Calculations on SrNiSi3 (Fmm2) with SG4 yield a density of states within about 0.4 eV of the Fermi energy of 0.305 states/eV per atom.

Calculations on Au1 Co1 Na2 O4 (Cm) (+1.5% biaxial strain in the (100) plane) with GGA-PBEsol (remark: doubtful: it relaxed to a cell whose proportions differ from the given one's by over 8%) yield a mean atomic volume of 14.4 A^3/atom.